Calculated properties

the reaction CH2CHCHCH2* → CH2CHCHCH* + H* on Ru(10-15)
functional: harmonic transition-state theory on rev-vdW-DF2
remark: this method missed its lab check on barriers
log10 of the rate constant of the forward reaction in s⁻¹ at 200 °C: 4.3
log10 of the rate constant of the forward reaction in s⁻¹ at 300 °C: 5.8
log10 of the rate constant of the forward reaction in s⁻¹ at 400 °C: 6.8
lg(k_rev/s⁻¹) at 300 °C, site-normalised, unit coverages: 6.5
log10 γ at 300 °C, γ = reaction probability per gas-surface collision: 0.0

the reaction MoF5* + SiH3* → MoF4* + SiH3F* on Mo(110)
functional: harmonic transition-state theory on optB88-vdW//rev-vdW-DF2
remark: the same calculation in rev-vdW-DF2 missed its lab check on barriers; the path may rise further; only an estimate, as no saddle converged
log10 of the forward rate constant in site⁻¹ s⁻¹ at 200 °C and unit coverages: 8.2
log10 of the forward rate constant in site⁻¹ s⁻¹ at 300 °C and unit coverages: 8.7
log10 of the forward rate constant in site⁻¹ s⁻¹ at 400 °C and unit coverages: 9.1
lg(k_rev/s⁻¹) at 300 °C, site-normalised, unit coverages: 2.4